Calculated properties

monoclinic IrAl4 [C2/m] was studied in r²SCAN, where its ρ equals 5.95 g/cm³, its E_compound − E_competing phases equals 25 meV per atom, its E_coh equals 4.87 eV atom⁻¹ and its total density of states (TDOS) at E_F equals 0.27 per eV per atom.
Within r2SCAN+U, monoclinic LuCu6Ta7O22 [C2] is found to have a ρ of 8.41 g/cm³ and an E_compound − E_competing phases of 66 meV per atom.
Within r²SCAN, monoclinic Li2Pb2O5 [C2/m] (no spin) is found to have a ρ of 7.18 g/cm³ and an E_coh of 3.91 eV atom⁻¹.
Within r2SCAN+rVV10, orthorhombic MgGe2B12 [Pnma] is found to have a ρ of 3.45 g/cm³ and an E_coh of 5.80 eV atom⁻¹.
Ba2In5Sn12 [Fd-3m] was studied in r²SCAN, where its ρ equals 5.43 g/cm³, its E_compound − E_competing phases equals 58 meV per atom, its E_coh equals 3.07 eV atom⁻¹ and its total density of states (TDOS) at E_F equals 0.53 per eV per atom.
CaBi6S4 [P-3m1] was studied in r²SCAN, where its ρ equals 7.07 g/cm³, its E_compound − E_competing phases equals 52 meV per atom, its E_coh equals 3.10 eV atom⁻¹ and its total density of states (TDOS) at E_F equals 0.09 per eV per atom.
Fe3Co4Ga [R-3m] was studied in r²SCAN, where its ρ equals 8.57 g/cm³, its E_compound − E_competing phases equals -3 meV per atom, its E_coh equals 4.71 eV atom⁻¹ and its total density of states (TDOS) at E_F equals 0.15 per eV per atom.
Li5MgZnAs3 [P3m1] was studied in r²SCAN, where its ρ equals 3.46 g/cm³ and its E_coh equals 2.73 eV atom⁻¹.
Within r2SCAN+U, NiTi2O5 [C2/c] is found to have a ρ of 4.65 g/cm³ and an E_compound − E_competing phases of 18 meV per atom.
Within PBEsol, hexagonal Ta2ZnC [P63/mmc] is found to have a ρ of 13.01 g/cm³, an E_compound − E_competing phases of 68 meV per atom and a total density of states (TDOS) at E_F of 0.27 per eV per atom.
trigonal TlBi2 [P-3m1] was studied in optB86b-vdW, where its ρ equals 10.02 g/cm³ and its total density of states (TDOS) at E_F equals 0.553 per eV per atom.
tetragonal Sc4Pd3AuHg4 [P4mm] was studied in r²SCAN, where its ρ equals 11.10 g/cm³, its E_compound − E_competing phases equals -5 meV per atom, its E_coh equals 3.51 eV atom⁻¹ and its total density of states (TDOS) at E_F equals 0.33 per eV per atom.